Computed values

Q: What does PET-OMat-S (machine-learned potential) give for Sn₂Pt₂PdNi (Pm, no. 6) (remark: doubtful: a label or description may not fit the structure that was computed)?
A: The energy of mixing from PdPtSn and NiPtSn in the P21/m structure is 21.83 meV/atom.

Q: What does PBEsol give for Sn₄Pt₄Pd₃Ni (Cm, no. 8) (remark: doubtful: a label or description may not fit the structure that was computed)?
A: The energy of mixing from PdPtSn and NiPtSn in the P21/m structure is 18.65 meV/atom.